Simulation summary

Compound & Case & Functional & Remark & σ_peak (O K-edge absorption, 1st of 4 peaks) [Mb] & O K-edge XANES peak height (absolute cross section, 2nd of 4 peaks) [Mb] & Maximum cross-section of the 3rd of 4 peaks in the O K-edge absorption spectrum [Mb] & σ_abs at the 4th of 4 O K-edge maxima [Mb] \\
\hline
a-InGaZnO4 cooled at a rate of 270 × 10¹² K/s & O atom (of a hydroxyl; neighbours Zn at 1.86 Å (which has 3 O), Zn at 1.96 Å (5 O); H at 0.983 Å; 0.98 Å from the defect) at interstitial H (charge +1; as a hydroxyl; nearest metals Zn at 2.3 Å, Zn at 2.4 Å, Ga at 2.5 Å, Ga at 2.8 Å and In at 3.2 Å), 1 eV broadening, energy scale calibrated to ZnO's measured peak & r2SCAN with half a core hole & not checked against measurements; a learned potential made the glass & 1.24 & 0.98 & 0.91 & 0.59 \\